Simulation summary

formula & space group & method & mean Bader basin volume (La) [Å³] & mean Bader basin volume (Ni) [Å³] & mean Bader basin volume (Pt) [Å³] & mean Bader basin volume (Sn) [Å³] \\
\hline
La$_2$NiPt$_4$Sn$_3$ & No. 115 & r2SCAN & 22.3 & 14.6 & 24.9 & 19.1 \\